Al substituting for Cu at the coincidence interface of Al-terminated θ-CuAl2(001) with Ta-terminated WC-type TaN(0001), 3:15 surface-cell coincidence at 15° rotation, TaN strained by 0.1% and -3.7%, one antisite atom per 1.08 nm² / r²SCAN (remark: not checked against measurements; an idealized interface, with no sites tried inside the TaN; the fracture surfaces are metastable; may depend strongly on the coverage; the host has moments that may be an artifact; the conductor would break within itself first) / free-surface segregation energy from a substitutional site in bulk CuAl2 (negative if bound) (antisite atom on the CuAl2 fracture surface) -1.04 eV